First-principles data

| Formula | Space group | Theory | Enthalpy of formation [eV atom⁻¹] |
|---|---|---|---|
| PtSeO5 | P-1 | r²SCAN+rVV10 | -0.6 |
| Y2SnSe4 | Pnma | r²SCAN+rVV10 | -1.7 |
| CaLaCu2O4 | Pmma | hybrid DFT (HSE06) | -2.0 |
| TiGeMoO$_{6}$ | Pna2$_{1}$, orthorhombic | r²SCAN+U | -2.4 |